Formula & Symmetry & System & Functional & Remark & Result \\
\hline
β-Si3N4 & - & B–C complex (BSi–CN), charge 0, on the N site with 3 Si at 1.73 Å, atom: B with 3 N at 1.58 to 1.63 Å and 1 C at 1.75 Å, part of the defect & HSE06 ΔSCF on r2SCAN geometries & such values missed their lab check, which had only other elements & B 1s BE shift referenced to the boron-on-silicon defect with charge -1 -0.03 eV \\
h-BN & No. 194 & Si incorporated on the B sublattice (SiB), at the measured lattice, charge +1, atom: B with 3 N at 1.43 to 1.53 Å, 2.7 Å from the defect & r2SCAN ΔSCF & such values missed their lab check, which had only other elements & B 1s XPS chemical shift relative to the defect-free host 1.59 eV; B 1s initial-state CLS vs. defect-free bulk 1.72 eV; screening contribution to the B 1s binding-energy shift with respect to the pristine crystal -0.13 eV \\
amorphous SiO2 with 4.1 OH per nm² & - & B atom (in BH2; bonded to 2 H, and to O of the surface) of reacted BH3 (split into BH2 (on O) and H (on Si)), coverage 0.69 per nm² & HSE06 ΔSCF on r2SCAN+rVV10 geometries & not checked against measurements; one small patch, and a learned potential made the glass; the surface is metastable, as it has a lower form; other products may be lower & B 1s XPS peak shift in binding energy, referenced to B with 3 bonded H neighbours in BH3 vapour -0.38 eV \\
wurtzite GaN & P63mc & B on Ga's site next to O on N's site, charge +1, atom: B with 3 N at 1.53 to 1.54 Å, part of the defect & HSE06 ΔSCF on r2SCAN geometries & such values missed their lab check, which had only other elements & B 1s BE shift referenced to the boron-on-gallium defect with charge 0 0.51 eV \\
4H-SiC & - & B–O complex (BC–OC), 4H polytype, charge +1, on the C site with 4 Si at 1.89 Å and the C site with 4 Si at 1.88 to 1.90 Å, atom: B with 4 Si at 1.85 to 1.95 Å, part of the defect & PBEsol ΔSCF on r2SCAN geometries & such values missed their lab check, which had only other elements & B 1s BE shift referenced to the boron-on-silicon defect with charge -1 -2.56 eV \\